DFT results

When a 2D sheet of BiLiCl4 is calculated with DFT (PBE), the IP is 7.55 eV.
We ran DFT (PBE) on a 2D sheet of GaBi3Se3Te3 (remark: doubtful) and found that its IP is 5.49 eV.
We ran HSE06 hybrid DFT on a sheet of InSbSe2Te (remark: doubtful) and found that its IP is 5.93 eV.
We ran HSE06@PBE on a 2D sheet of BiCl3 and found that its IP is 8.32 eV.
When a 2D sheet of InTe (biaxially strained in plane by -2%) is calculated with DFT-LDA, the IP is 5.53 eV.
We ran r2SCAN meta-GGA on a 2D sheet of In2TeSe (biaxially strained in plane by +2%) and found that its IP is 5.45 eV.
We ran LAK on a 2D sheet of BiSbS3 (remark: doubtful) and found that its IP is 6.36 eV.
When a sheet of HfZrS4 (+1.5% biaxial strain in its plane) is calculated with DFT (PBE), the IP is 6.54 eV.
We ran DFT (PBE) on a 2D sheet of Ga2TeSe (remark: doubtful) and found that its IP is 5.56 eV.
We ran DFT (PBEsol) on a 2D sheet of HfSe2 and found that its IP is 5.46 eV.
We ran revPBE on a 2D sheet of Al2SeS (biaxially strained in plane by +6%) and found that its IP is 5.46 eV.
We ran HSE06@PBE on a 2D sheet of MoTe2 and found that its IP is 4.93 eV.
When a sheet of In3GaSe3S (-1.2% biaxial strain in its plane) is calculated with revPBE+D3(BJ), the IP is 5.91 eV.
When a 2D sheet of AlCuTe2 (+6% in-plane uniaxial strain perpendicular to the shortest lattice vector) is calculated with PW91, the IP is 4.55 eV.
We ran DFT-LDA on a 2D sheet of CdSnSSe (biaxially strained in plane by -1.6%) (remark: doubtful) and found that its IP is 4.34 eV.
When a 2D sheet of AlInCdSe4 is calculated with HSE06@PBE, the IP is 5.53 eV.